## InTi<sub>4</sub>N<sub>3</sub> (P6<sub>3</sub>/mmc, no. 194)
DFT (r2SCAN) results
ρ × λ: 45.7 10⁻¹⁶ Ω m²
minimum ρλ over the transport axes: 37.3 10⁻¹⁶ Ω m²
resistivity times electron mean free path along the axis where the product is largest: 51.6 10⁻¹⁶ Ω m²
current spin polarisation (positive for majority spin): 0.00 %

## Zr<sub>3</sub>Cu<sub>4</sub>Si<sub>2</sub> (P-62m, no. 189)
DFT (r2SCAN) results
ρ × λ: 31.1 10⁻¹⁶ Ω m²
minimum ρλ over the transport axes: 29.5 10⁻¹⁶ Ω m²
resistivity times electron mean free path along the axis where the product is largest: 31.9 10⁻¹⁶ Ω m²
current spin polarisation (positive for majority spin): 0.00 %

## ScGe (Cmcm)
DFT (r2SCAN) results
ρ × λ: 15.8 10⁻¹⁶ Ω m²
minimum ρλ over the transport axes: 7.4 10⁻¹⁶ Ω m²
resistivity times electron mean free path along the axis where the product is largest: 50.1 10⁻¹⁶ Ω m²
current spin polarisation (positive for majority spin): 0.00 %

## Sc<sub>2</sub>SnSb (Cmcm, no. 63)
DFT (r2SCAN) results
ρ × λ: 32.6 10⁻¹⁶ Ω m²
minimum ρλ over the transport axes: 18.0 10⁻¹⁶ Ω m²
resistivity times electron mean free path along the axis where the product is largest: 63.0 10⁻¹⁶ Ω m²
current spin polarisation (positive for majority spin): 0.00 %